Calculated properties

Crystal & Symmetry & System & Method & Remark & Result & lab value \\
\hline
MgZn2-type BaMg2 & - & (10-10) face, 11.4 Å film & DFT-PBEsol & - & calculated band gap Eg 0.00 eV & - \\
Cd3SSeTe & Cm & (010) face, 4.3 Å film & DFT-PBEsol & - & average nearest-neighbor distance 2.528 Å; distance between the top and bottom atomic planes of the slab 3.197 Å; smallest interatomic separation 2.452 Å & - \\
La2C2IBr & - & neutral La vacancy (5-fold site) in a sheet, 24-atom cell & DFT-PBEsol & - & DOS within ~0.4 eV of EF 0.264 states/eV per atom & - \\
Cd2SeTe & P3m1 & neutral Se-on-Cd antisite (next to 1 Se and 3 Te), 36-atom cell, from the pure elements & LAK & doubtful: it includes the strain energy of another functional's geometry & E_f 2.65 eV & - \\
orthorhombic copper monotelluride & - & - & rev-vdW-DF2 & - & DOS within ~0.2 eV of EF 0.361 states/eV per atom; average vF 7.096 10⁵ m/s & - \\
GeSb2S2Te2 & R3m & 2D sheet, 2 layers & DFT (LDA) & doubtful & ionization potential (IP) 5.29 eV & - \\
indium nitride & - & (10-10) face, 12.4 Å film & DFT-PBE & - & calculated smallest direct gap 0.221 eV & bulk InN (wurtzite, P63mc): band gap = 0.7 eV (298 K, approximate) \\
Mg2SnSiN4 & I-4 & (100) surface, 9.4 Å film & DFT-PBEsol & - & electron affinity χ 5.07 eV & - \\
bcc iron & - & (111) face, 4.0 Å film & MACE-MPA-0 (machine-learned potential) & - & surface energy per unit area 2.71 J/m^2 & Fe (δ, Im-3m): mean surface energy = 2.22 J/m² (high temperature, printed temperature unit doubtful) \\
CrMoCN & P3m1 & (11-20) face, 5.6 Å film & DFT (LDA) & doubtful & DOS within ~0.2 eV of EF 0.676 states/eV per atom & - \\
manganese(II) oxide & - & (001) slab, about 11 Å thick, with Mg for the outermost Mn & PW91 & - & magnetic moment per atom 1.44 μ_B/atom & - \\
Co2CdSi & P4/mmm & (110) surface, 5.9 Å film & DFT-PBEsol & doubtful: it includes the strain energy of another functional's geometry & surface energy per unit area 1.90 J/m^2 & - \\